Simulation summary

Crystal  Space group  System  Functional  Result
trigonal MgZn$_{2}$SeTe$_{2}$  P3m1  uniaxially strained by +3.6% along [0001], zero transverse strain  revTPSS  energy relative to the unstrained cell 7.236 meV/atom; uniaxial stress, positive in tension 2.941 GPa
Cs3Au2I  Immm  -3% uniaxial strain along [001], other dimensions held  GGA-PBEsol  energy relative to the unstrained cell 2.255 meV/atom; uniaxial stress, positive in tension -0.505 GPa
orthorhombic Ge$_{3}$Si$_{7}$  Imm2  uniaxially strained by +1% along [010], zero transverse strain  SevenNet-l3i5 (machine-learned potential)  energy relative to the unstrained cell 0.948 meV/atom; uniaxial stress, positive in tension 1.417 GPa
zinc blende aluminium nitride  -  -1.5% uniaxial strain parallel to [111]  LDA  energy relative to the unstrained cell 3.268 meV/atom; uniaxial stress, positive in tension -6.514 GPa
monoclinic PdSiS$_{3}$  C2/m  -2.25% uniaxial strain parallel to [010]  r2SCAN+rVV10  energy relative to the unstrained cell 4.909 meV/atom; uniaxial stress, positive in tension -3.362 GPa
stannite CZGeS  -  +0.8% uniaxial strain parallel to [001]  MACE-MPA-0+D3(BJ) (machine-learned potential)  energy relative to the unstrained cell 0.170 meV/atom; uniaxial stress, positive in tension 0.374 GPa
orthorhombic AgTlSe  Pnma  -0.8% (010) biaxial strain  PET-OMAD-S (machine-learned potential)  energy relative to the unstrained cell 0.449 meV/atom; mean in-plane stress, positive in tension -0.364 GPa
monoclinic LaSc$_{5}$O$_{9}$  Cm  -2.4% uniaxial strain parallel to [010]  SevenNet-l3i5 (machine-learned potential)  energy relative to the unstrained cell 4.374 meV/atom; uniaxial stress, positive in tension -4.854 GPa